Computed values

With r²SCAN+rVV10, we obtain for polar orthorhombic (Pca21) Hf0.5Zr0.5O2 ((011) film at -1% biaxial strain, one quasi-random Hf16Zr16O64 cell, uniform polarization reversal with oxygen crossing the cation planes, through Pbcm) (remark: this method missed its lab check; real films switch at far lower fields) a forward-switching intrinsic Ec, from the steepest gradient of the energy–polarization path of 15.9 MV/cm and a homogeneous-switching coercive field from the path's steepest slope, backward of 15.9 MV/cm.
With DFT (LDA), we obtain for polar orthorhombic (Pca21) HfO2 with Be on 3.12% of the cation sites and compensating vacancies on 1.56% of the O sites ((111) film at -2% biaxial strain, one quasi-random Hf31BeO63 cell, uniform polarization reversal through the tetragonal structure) (remark: the same calculation in r2SCAN+rVV10 missed its lab check; the tetragonal structure is distorted; real films switch at far lower fields) a forward-switching intrinsic Ec, from the steepest gradient of the energy–polarization path of 14.5 MV/cm and a homogeneous-switching coercive field from the path's steepest slope, backward of 15.4 MV/cm.
With r²SCAN+rVV10, we obtain for wurtzite-type Al0.67Sc0.33N with calcium substituted on 2.08% and titanium on 2.08% of the cation sites (stress-free, one quasi-random Al30Sc16TiCaN48 cell, uniform polarization reversal through the layered hexagonal structure) (remark: this method missed its lab check; real films switch at far lower fields) a forward-switching intrinsic Ec, from the steepest gradient of the energy–polarization path of 11.5 MV/cm and a homogeneous-switching coercive field from the path's steepest slope, backward of 11.0 MV/cm.
Calculations on polar orthorhombic (Pca21) Hf0.25Zr0.75O2 with La on 12.5% of the cation sites and compensating vacancies on 3.12% of the O sites (stress-free, one quasi-random Zr21Hf7La4O62 cell, uniform polarization reversal with oxygen crossing the cation planes, through Pbcm) with r²SCAN+rVV10 (remark: this method missed its lab check; the polar phase is strongly distorted; includes an atom's hop to another site; real films switch at far lower fields) yield a forward-switching intrinsic Ec, from the steepest gradient of the energy–polarization path of 15.8 MV/cm and a homogeneous-switching coercive field from the path's steepest slope, backward of 15.6 MV/cm.
Calculations on polar orthorhombic (Pca21) ZrO2 with Nd on 6.25% of the cation sites and compensating vacancies on 1.56% of the O sites ((001) film at 0% biaxial strain, one quasi-random Zr30Nd2O63 cell, uniform polarization reversal with oxygen crossing the cation planes, through Pbcm) with DFT (r2SCAN) (remark: the same calculation in r2SCAN+rVV10 missed its lab check; real films switch at far lower fields) yield a forward-switching intrinsic Ec, from the steepest gradient of the energy–polarization path of 15.3 MV/cm and a homogeneous-switching coercive field from the path's steepest slope, backward of 14.9 MV/cm.
With DFT (LDA), we obtain for wurtzite AlN with Ga on 12.5% of the cation sites and Y on 12.5% of the cation sites (stress-free, one quasi-random Al36Ga6Y6N48 cell, uniform polarization reversal through the layered hexagonal structure) (remark: the same calculation in r2SCAN+rVV10 missed its lab check; real films switch at far lower fields) a forward-switching intrinsic Ec, from the steepest gradient of the energy–polarization path of 25.4 MV/cm and a homogeneous-switching coercive field from the path's steepest slope, backward of 25.8 MV/cm.
With r²SCAN+rVV10, we obtain for polar orthorhombic (Pca21) Hf0.5Zr0.5O2 with Sc on 12.5% of the cation sites and compensating vacancies on 3.12% of the O sites ((001) film at +2% biaxial strain, one quasi-random Hf14Zr14Sc4O62 cell, uniform polarization reversal through the tetragonal structure) (remark: this method missed its lab check; the tetragonal structure is distorted; real films switch at far lower fields) a forward-switching intrinsic Ec, from the steepest gradient of the energy–polarization path of 6.7 MV/cm and a homogeneous-switching coercive field from the path's steepest slope, backward of 5.6 MV/cm.
With DFT-PBEsol, we obtain for the polar Pca2₁ phase of ZrO2 with 6.25 cat.% La and 3.12 cat.% W (stress-free, one quasi-random Zr29La2WO64 cell, uniform polarization reversal with oxygen crossing the cation planes, through Pbcm) (remark: the same calculation in r2SCAN+rVV10 missed its lab check; real films switch at far lower fields) a forward-switching intrinsic Ec, from the steepest gradient of the energy–polarization path of 14.5 MV/cm and a homogeneous-switching coercive field from the path's steepest slope, backward of 14.4 MV/cm.
With r²SCAN+rVV10, we obtain for wurtzite AlN with Li on 8.33% of the cation sites and Ta on 8.33% of the cation sites (stress-free, one quasi-random Al40Li4Ta4N48 cell, uniform polarization reversal through the layered hexagonal structure) (remark: this method missed its lab check; real films switch at far lower fields) a forward-switching intrinsic Ec, from the steepest gradient of the energy–polarization path of 12.9 MV/cm and a homogeneous-switching coercive field from the path's steepest slope, backward of 13.6 MV/cm.
Calculations on the polar Pca2₁ phase of HfO2 with 3.12 cat.% Ba and 3.12 cat.% Mo (stress-free, one quasi-random Hf30BaMoO64 cell, uniform polarization reversal with oxygen crossing the cation planes, through Pbcm) with DFT (r2SCAN) (remark: the same calculation in r2SCAN+rVV10 missed its lab check; real films switch at far lower fields) yield a forward-switching intrinsic Ec, from the steepest gradient of the energy–polarization path of 18.1 MV/cm and a homogeneous-switching coercive field from the path's steepest slope, backward of 19.4 MV/cm.
With DFT (LDA), we obtain for the polar Pca2₁ phase of HfO2 with 6.25 cat.% Si and 6.25 cat.% Sn (stress-free, one quasi-random Hf28Si2Sn2O64 cell, uniform polarization reversal through the tetragonal structure) (remark: the same calculation in r2SCAN+rVV10 missed its lab check; the polar phase is strongly distorted; the tetragonal structure is distorted; real films switch at far lower fields) a forward-switching intrinsic Ec, from the steepest gradient of the energy–polarization path of 11.0 MV/cm and a homogeneous-switching coercive field from the path's steepest slope, backward of 10.9 MV/cm.
With DFT-PBEsol, we obtain for polar orthorhombic (Pca21) Hf0.5Zr0.5O2 with Be on 3.12% of the cation sites and compensating vacancies on 1.56% of the O sites ((001) film at -2% biaxial strain, one quasi-random Zr16Hf15BeO63 cell, uniform polarization reversal through the tetragonal structure) (remark: the same calculation in r2SCAN+rVV10 missed its lab check; real films switch at far lower fields) a forward-switching intrinsic Ec, from the steepest gradient of the energy–polarization path of 12.6 MV/cm and a homogeneous-switching coercive field from the path's steepest slope, backward of 7.6 MV/cm.
Calculations on Sc,H-codoped polar orthorhombic ZrO2 (Pca2₁) with Sc on 3.12% of cation sites and H on 1.56% of anion sites (stress-free, one quasi-random Zr31ScO63H cell, uniform polarization reversal with oxygen crossing the cation planes, through Pbcm) with r²SCAN+rVV10 (remark: this method missed its lab check; real films switch at far lower fields) yield a forward-switching intrinsic Ec, from the steepest gradient of the energy–polarization path of 13.4 MV/cm and a homogeneous-switching coercive field from the path's steepest slope, backward of 13.4 MV/cm.
With DFT (LDA), we obtain for the polar orthorhombic Pca21 phase of ZrO2 with sulfur on 3.12% of the anion sites (stress-free, Zr32O62S2 cell, uniform polarization reversal through the tetragonal structure) (remark: the same calculation in r2SCAN+rVV10 missed its lab check; the tetragonal structure is distorted; real films switch at far lower fields) a forward-switching intrinsic Ec, from the steepest gradient of the energy–polarization path of 19.9 MV/cm and a homogeneous-switching coercive field from the path's steepest slope, backward of 19.3 MV/cm.
With DFT (LDA), we obtain for polar orthorhombic (Pca21) Hf0.5Zr0.5O2 with Zn on 3.12% of the cation sites and compensating vacancies on 1.56% of the O sites ((111) film at -2% biaxial strain, one quasi-random Zr16Hf15ZnO63 cell, uniform polarization reversal with the polar and spacer layers swapping roles) (remark: the same calculation in r2SCAN+rVV10 missed its lab check; real films switch at far lower fields) a forward-switching intrinsic Ec, from the steepest gradient of the energy–polarization path of 9.4 MV/cm and a homogeneous-switching coercive field from the path's steepest slope, backward of 6.0 MV/cm.
With DFT-PBEsol, we obtain for wurtzite-type GaN with magnesium substituted on 8.33% and hafnium on 8.33% of the cation sites ((0001) film at +2% biaxial strain, one quasi-random Ga40Mg4Hf4N48 cell, uniform polarization reversal through the layered hexagonal structure) (remark: the same calculation in r2SCAN+rVV10 missed its lab check; real films switch at far lower fields) a forward-switching intrinsic Ec, from the steepest gradient of the energy–polarization path of 26.8 MV/cm and a homogeneous-switching coercive field from the path's steepest slope, backward of 26.5 MV/cm.
With r²SCAN+rVV10, we obtain for polar orthorhombic (Pca21) ZrO2 with La on 6.25% of the cation sites and compensating vacancies on 1.56% of the O sites ((001) film at +3% biaxial strain, one quasi-random Zr30La2O63 cell, uniform polarization reversal with oxygen crossing the cation planes, through Pbcm) (remark: this method missed its lab check; real films switch at far lower fields) a forward-switching intrinsic Ec, from the steepest gradient of the energy–polarization path of 13.9 MV/cm and a homogeneous-switching coercive field from the path's steepest slope, backward of 13.5 MV/cm.
Calculations on wurtzite-type Al0.75Sc0.25N with calcium substituted on 4.17% and silicon on 4.17% of the cation sites (stress-free, one quasi-random Al32Sc12Si2Ca2N48 cell, uniform polarization reversal through the layered hexagonal structure) with DFT (LDA) (remark: the same calculation in r2SCAN+rVV10 missed its lab check; real films switch at far lower fields) yield a forward-switching intrinsic Ec, from the steepest gradient of the energy–polarization path of 14.9 MV/cm and a homogeneous-switching coercive field from the path's steepest slope, backward of 12.9 MV/cm.
With DFT (r2SCAN), we obtain for polar orthorhombic (Pca21) ZrO2 with S on 6.25% of the anion sites (stress-free, Zr32O60S4 cell, uniform polarization reversal through the tetragonal structure) (remark: the same calculation in r2SCAN+rVV10 missed its lab check; the tetragonal structure is distorted; real films switch at far lower fields) a forward-switching intrinsic Ec, from the steepest gradient of the energy–polarization path of 18.6 MV/cm and a homogeneous-switching coercive field from the path's steepest slope, backward of 17.7 MV/cm.
Calculations on oxygen-deficient ferroelectric o-phase Hf0.5Zr0.5O2 (Pca2_1), uncompensated, O-site vacancy fraction 1.56% ((111) film at -2% biaxial strain, one quasi-random Hf16Zr16O63 cell, uniform polarization reversal with oxygen crossing the cation planes, through Pbcm) with DFT (r2SCAN) (remark: the same calculation in r2SCAN+rVV10 missed its lab check; real films switch at far lower fields) yield a forward-switching intrinsic Ec, from the steepest gradient of the energy–polarization path of 16.4 MV/cm and a homogeneous-switching coercive field from the path's steepest slope, backward of 15.9 MV/cm.
Calculations on polar orthorhombic (Pca21) HfO2 with Al on 12.5% of the cation sites and compensating vacancies on 3.12% of the O sites ((111) film at -2% biaxial strain, one quasi-random Hf28Al4O62 cell, uniform polarization reversal with the polar and spacer layers swapping roles) with DFT (r2SCAN) (remark: the same calculation in r2SCAN+rVV10 missed its lab check; a more distorted form of the stress-free polar phase is lower; probably an upper bound; real films switch at far lower fields) yield a forward-switching intrinsic Ec, from the steepest gradient of the energy–polarization path of 5.7 MV/cm and a homogeneous-switching coercive field from the path's steepest slope, backward of 9.1 MV/cm.
Calculations on polar orthorhombic (Pca21) HfO2 with Sc on 6.25% of the cation sites and compensating vacancies on 1.56% of the O sites ((111) film at 0% biaxial strain, one quasi-random Hf30Sc2O63 cell, uniform polarization reversal with the polar and spacer layers swapping roles) with DFT (r2SCAN) (remark: the same calculation in r2SCAN+rVV10 missed its lab check; real films switch at far lower fields) yield a forward-switching intrinsic Ec, from the steepest gradient of the energy–polarization path of 15.9 MV/cm and a homogeneous-switching coercive field from the path's steepest slope, backward of 14.7 MV/cm.
Calculations on polar orthorhombic (Pca21) HfO2 with Y on 6.25% of the cation sites and compensating vacancies on 1.56% of the O sites ((111) film at -1% biaxial strain, one quasi-random Hf30Y2O63 cell, uniform polarization reversal through the tetragonal structure) with DFT (r2SCAN) (remark: the same calculation in r2SCAN+rVV10 missed its lab check; real films switch at far lower fields) yield a forward-switching intrinsic Ec, from the steepest gradient of the energy–polarization path of 14.3 MV/cm and a homogeneous-switching coercive field from the path's steepest slope, backward of 12.0 MV/cm.
Calculations on wurtzite GaN with Mg on 16.7% of the cation sites and Si on 16.7% of the cation sites ((0001) film at -2% biaxial strain, one quasi-random Ga32Mg8Si8N48 cell, uniform polarization reversal through the layered hexagonal structure) with DFT-PBEsol (remark: the same calculation in r2SCAN+rVV10 missed its lab check; real films switch at far lower fields) yield a forward-switching intrinsic Ec, from the steepest gradient of the energy–polarization path of 50.2 MV/cm and a homogeneous-switching coercive field from the path's steepest slope, backward of 50.6 MV/cm.
With DFT (LDA), we obtain for anion-doped polar o-Hf0.5Zr0.5O2 with 3.12% of the anion sites occupied by N and 1.56% of the O sites vacant as charge compensation ((111) film at 0% biaxial strain, one quasi-random Hf16Zr16O61N2 cell, uniform polarization reversal with the polar and spacer layers swapping roles) (remark: the same calculation in r2SCAN+rVV10 missed its lab check; real films switch at far lower fields) a forward-switching intrinsic Ec, from the steepest gradient of the energy–polarization path of 11.8 MV/cm and a homogeneous-switching coercive field from the path's steepest slope, backward of 8.2 MV/cm.
With DFT-PBEsol, we obtain for ferroelectric orthorhombic HfO2 (space group Pca21) with 3.12% of the anion sites occupied by N and 3.12% by H (stress-free, Hf32O60N2H2 cell, uniform polarization reversal with the polar and spacer layers swapping roles) (remark: the same calculation in r2SCAN+rVV10 missed its lab check; another path to the same state is lower; real films switch at far lower fields) a forward-switching intrinsic Ec, from the steepest gradient of the energy–polarization path of 18.9 MV/cm and a homogeneous-switching coercive field from the path's steepest slope, backward of 13.8 MV/cm.
Calculations on polar orthorhombic (Pca21) Hf0.5Zr0.5O2 with N on 1.56% of the anion sites and F on 1.56% of the anion sites (stress-free, one quasi-random Hf16Zr16O62NF cell, uniform polarization reversal through the tetragonal structure) with DFT-PBEsol (remark: the same calculation in r2SCAN+rVV10 missed its lab check; real films switch at far lower fields) yield a forward-switching intrinsic Ec, from the steepest gradient of the energy–polarization path of 14.5 MV/cm and a homogeneous-switching coercive field from the path's steepest slope, backward of 13.8 MV/cm.
With DFT (LDA), we obtain for polar orthorhombic (Pca21) HfO2 with Y on 12.5% of the cation sites and compensating vacancies on 3.12% of the O sites ((001) film at +2% biaxial strain, one quasi-random Hf28Y4O62 cell, uniform polarization reversal with oxygen crossing the cation planes, through Pbcm) (remark: the same calculation in r2SCAN+rVV10 missed its lab check; real films switch at far lower fields) a forward-switching intrinsic Ec, from the steepest gradient of the energy–polarization path of 18.5 MV/cm and a homogeneous-switching coercive field from the path's steepest slope, backward of 28.0 MV/cm.
With DFT (LDA), we obtain for wurtzite-type AlN with beryllium substituted on 12.5% and germanium on 12.5% of the cation sites (stress-free, one quasi-random Al36Be6Ge6N48 cell, uniform polarization reversal through the layered hexagonal structure) (remark: the same calculation in r2SCAN+rVV10 missed its lab check; real films switch at far lower fields) a forward-switching intrinsic Ec, from the steepest gradient of the energy–polarization path of 29.8 MV/cm and a homogeneous-switching coercive field from the path's steepest slope, backward of 29.6 MV/cm.
With DFT (LDA), we obtain for polar orthorhombic (Pca21) Hf0.5Zr0.5O2 with Mg on 6.25% of the cation sites and compensating vacancies on 3.12% of the O sites ((111) film at +2% biaxial strain, one quasi-random Hf15Zr15Mg2O62 cell, uniform polarization reversal with the polar and spacer layers swapping roles) (remark: the same calculation in r2SCAN+rVV10 missed its lab check; real films switch at far lower fields) a forward-switching intrinsic Ec, from the steepest gradient of the energy–polarization path of 6.0 MV/cm and a homogeneous-switching coercive field from the path's steepest slope, backward of 2.9 MV/cm.
Calculations on wurtzite GaN with Mg on 8.33% of the cation sites and Zr on 8.33% of the cation sites ((0001) film at 0% biaxial strain, one quasi-random Ga40Mg4Zr4N48 cell, uniform polarization reversal through the layered hexagonal structure) with DFT-PBEsol (remark: the same calculation in r2SCAN+rVV10 missed its lab check; real films switch at far lower fields) yield a forward-switching intrinsic Ec, from the steepest gradient of the energy–polarization path of 33.4 MV/cm and a homogeneous-switching coercive field from the path's steepest slope, backward of 33.2 MV/cm.
Calculations on polar orthorhombic (Pca21) HfO2 with Y on 6.25% of the cation sites and Nb on 6.25% of the cation sites ((001) film at -2% biaxial strain, one quasi-random Hf28Y2Nb2O64 cell, uniform polarization reversal through the tetragonal structure) with DFT (LDA) (remark: the same calculation in r2SCAN+rVV10 missed its lab check; real films switch at far lower fields) yield a forward-switching intrinsic Ec, from the steepest gradient of the energy–polarization path of 15.5 MV/cm and a homogeneous-switching coercive field from the path's steepest slope, backward of 16.5 MV/cm.